First-principles data

| formula | symmetry | case | method | remark | initial-state N 1s BE shift vs. pristine bulk (one atom at 3.4 Å from the defect center, lower-valued of 2 distinct environments there) [eV] | N 1s BE(defective) − BE(pristine), initial state only, single atom, higher-valued of 2 kinds of site at 3.4 Å from the defect centre [eV] | initial-state shift in N 1s core-electron binding energy (ΔCEBE) from its perfect-crystal value, for a single atom 3.6 Å from the defect center [eV] | initial-state shift in N 1s core-electron binding energy (ΔCEBE) from its perfect-crystal value, for a single atom 3.7 Å from the defect center [eV] | initial-state shift in N 1s core-electron binding energy (ΔCEBE) from its perfect-crystal value, for a single atom 3.9 Å from the defect center [eV] | initial-state shift in O 1s core-electron binding energy (ΔCEBE) from its perfect-crystal value, for a single atom 4.1 Å from the defect center [eV] |
|---|---|---|---|---|---|---|---|---|---|---|
| Si2N2O | Cmc21 | C on N's site next to N on O's site, charge +2 | r2SCAN | such values missed their lab check | 1.43 | 2.23 | 1.44 | 1.33 | 1.90 | 2.24 |